V3Mn (Fm-3m), (110) surface, 6.1 Å film; DFT-PBEsol; work function φ 4.84 eV